1. BaPr2Lu2O7 (P21): DFT (r2SCAN) electron mass in the lightest direction 1.49 mₑ, electron mass in the heaviest direction 15.03 mₑ, electrons' distance to the next band at their edge 0.25 eV, electrons' least distance to the next band, among the states near their edge 0.00 eV, distance from the electrons' edge to the other spin's 0.00 eV, hole mass in the lightest direction 1.24 mₑ